Calculated properties

According to rev-vdW-DF2, hfac ligand loss from Ir(hfac)(CO)* to give Ir(CO)* and hfac* on Ir(100) (hfac: hexafluoroacetylacetonate) (remark: the barrier may be too low, as DFT didn't follow the whole path) has a Ir-O distance in the transition state (breaking bond) of 3.05 Å, a magnitude of the transition state's imaginary frequency (rigid slab) of 53 cm-1, a net Bader charge on the adsorbate in the transition state of -1.06 e and a zero-point correction to the forward barrier of -0.02 eV.